We ran r²SCAN ΔSCF on the Ti$_{Hf}$–Lu$_{Hf}$ complex in m-HfO$_{2}$ (charge -1, atom: Lu with 7 O at 2.14 to 2.33 Å, part of the defect) (remark: such values missed their lab check, which had only other elements) and found that its Lu 4d XPS chemical shift vs. Lu on the Hf site (q = -1) is 0.16 eV, its initial-state term of ΔE$_{B}$(Lu 4d) (reference: Lu on the Hf site, defect charge -1) is 0.18 eV and its final-state relaxation contribution to the Lu 4d BE shift (reference: Lu on the Hf sublattice at charge -1) is -0.02 eV.